aqueous redox couple [PtCl(OH)5]²⁻/[PtCl(OH)3]²⁻, written as [PtCl(OH)5]²⁻ + 2 H⁺ + 2 e⁻ ⇌ [PtCl(OH)3]²⁻ + 2 H2O by PBE0-D3(BJ)/SMD//B3LYP-D4 with no outer waters (remark: the same calculation in ωB97M-V/SMD missed its lab check; the method's mean absolute error on like measurements is 0.38 V) => standard reduction potential on the SHE scale 0.91 V
one-electron reduction of aqueous [WO2F(OH)2(H2O)]⁻ to [WOF(OH)4]²⁻ by LC-ωPBE-D3(BJ)/SMD//B3LYP-D4 with no outer waters and a literature proton hydration energy (remark: the same calculation in ωB97M-V/SMD missed its lab check; the method's mean absolute error on like measurements is 0.44 V) => standard reduction potential on the SHE scale -1.23 V